At the r2SCAN on r2SCAN+rVV10 geometries level, a surface Ir atom (bonded to H and 9 Ir, and to N of the adsorbate; 0.3 Å above the adsorbate-free surface's top heavy atom) beside the adsorbed product of the step NH2* → NH* + H* (earlier: NH2 is adsorbed alone) on bare Ir(111) (coverage 0.98 per nm²) (remark: the product may have lower forms) shows a Bader effective charge of iridium in the ground state of 0.17 e and a q_Bader(Ir) with the core hole (hole charge included) of -0.01 e. According to r2SCAN, Ir diffusion by exchange with a vacancy in Ti₂AlN (P6₃/mmc) (on Al's site, paired with a vacancy of Al) has a q_Bader(Ir) at the transition state of -2.65 e, a m_Ir at the TS of 0 Bohr magnetons, a saddle-point relaxation volume of -2.3 Å3, a closest Ir-Al contact in the saddle-point configuration of 2.49 Å and a closest Ir-Ti contact in the saddle-point configuration of 2.51 Å. According to r2SCAN, an isolated Ir atom dissolved interstitially in a-C:H (H atomic fraction 36%) (charge 0, mean over cells) (remark: the glass is a bond-switching model; a saddle is unconfirmed) has a Bader charge of Ir at the transition state of migration of 0.22 e, a M_tot at the migration TS of 1 Bohr magnetons, a nearest-neighbor distance of Ir at the transition state of migration of 1.54 Å and a strain energy of the amorphous host at the migration saddle point of 4.30 eV. At the r2SCAN level, Ir diffusion by exchange with a vacancy in TiN (Fm3̄m) (on Ti's site, paired with a vacancy of Ti) shows a Bader charge of Ir in the lowest-energy configuration of 0.99 e, a magnetic moment of Ir in the lowest-energy state of 0 Bohr magnetons, a ΔV_rel (ground state) of -1.3 Å3 and a nearest iridium-nitrogen separation in the lowest-energy state of 2.09 Å.